Simulation summary

## tetragonal ordered ScHf$_{0.5}$Zr$_{0.5}$Rh$_{6}$ [I4/mmm]
DFT-LDA results
remark: doubtful: it includes the strain energy of another functional's geometry
formation enthalpy: -0.67 eV/atom

## rhombohedral Sc$_{2}$Te$_{3}$(11-20) surface [R-3], thickness t = 3.5 Å
HSEsol results
IP: 5.52 eV

## orthorhombic BiCuSe$_{2}$ [Pnma]
r2SCAN meta-GGA results
lattice constant a: 6.534 Å
b: 4.107 Å
c: 14.98 Å

## D019 Al$_{3}$Ti, neutral Al antisite on the Ti site, 48-atom supercell, Ti-rich conditions
PET-OMat-S (machine-learned potential) results
formation energy: 1.89 eV

## AgIn2Ga9 [P4/mmm], neutral In vacancy, 24-atom cell, from the pure elements
MACE-MPA-0 (machine-learned potential) results
formation energy: 0.32 eV

## trigonal Zn$_{3}$Cd$_{3}$S$_{2}$Se$_{4}$ [P3m1], neutral S vacancy (next to 4 Cd), 48-atom supercell, referenced to the pure elements
DFT-LDA results
remark: doubtful: it includes the strain energy of another functional's geometry
formation energy: 3.22 eV

## hexagonal VKSe$_{2}$(11-20) surface [P6$_{3}$/mmc], thickness t = 5.2 Å
r2SCAN meta-GGA results
⟨d$_{NN}$⟩: 2.599 Å
film thickness t from the outermost nuclear positions: 4.633 Å
minimum interatomic distance: 2.322 Å

## β-W, substitutional La dopant (14-fold site), 1/32 substitution
HSEsol results
DOS within ~0.4 eV of E$_{F}$: 0.384 states/eV per atom

## tetragonal CoFeBaP$_{2}$ [I-4m2], neutral Ba vacancy, 25-atom simulation cell
HISS results
DOS within ~0.4 eV of E$_{F}$: 0.187 states/eV per atom

## hexagonal Ni$_{5}$Mo(10-10) surface [P-62m], thickness t = 11.3 Å
DFT (PBEsol) results
calculated E$_{gap}$: 0.00 eV

## tetragonal CuAuPtTi(100) surface [I-4m2], thickness t = 11.7 Å
r²SCAN+SOC results
remark: doubtful: it includes the strain energy of another functional's geometry
specific surface energy: 1.93 J m-2

## tetragonal Pb$_{2}$OF$_{2}$ [P4$_{2}$/nmc]
r2SCAN meta-GGA results
formation enthalpy: -2.05 eV/atom

## N₂SSeTeY₄ [#8]
PET-OMat-S+D3(BJ) (machine-learned potential) results
shear modulus (VRH average): 33.72 GPa
VRH Young's modulus: 85.71 GPa
maximum zone-centre vibrational frequency of the computational cell: 644.6 1/cm
Hill-averaged Poisson ratio: 0.271
longitudinal wave velocity of the polycrystalline aggregate: 4.577 km s⁻¹
shear sound speed (polycrystalline): 2.565 km s⁻¹

## Cr2Hf2WC5 [R-3m], V substituting for W, 1 in 4
PBEsol+DMFT results
maximum long-time d-shell magnetic moment in the paramagnetic phase: 1.399 μ_B
largest instantaneous d-shell magnetic moment: 2.303 μ_B

## hexagonal KICl$_{2}$ [P6$_{3}$/mmc]
DFT-LDA results
CBM effective mass: 0.80 m₀

## tetragonal GaZn$_{2}$Ir$_{4}$Mg [P4/mmm], neutral Ga antisite on the Zn site (site 2 of 2), 32-atom supercell, referenced to the pure elements
r²SCAN+SOC results
remark: doubtful: it includes the strain energy of another functional's geometry
formation energy: -0.95 eV